Simulation summary

## NiAl (Pm-3m), free-standing 0.61 nm thick (110) film, 3 atomic layers, with 8.6 Cl atoms/nm² adsorbed in an ordered layer on the top face
RPBE on rescaled r2SCAN geometries results
remark: not checked against measurements; the adsorbed atoms are so close that they probably repel and overlap
adsorption energy per Cl atom (against ½ Cl2, negative if bound, without zero-point energy): -1.38 eV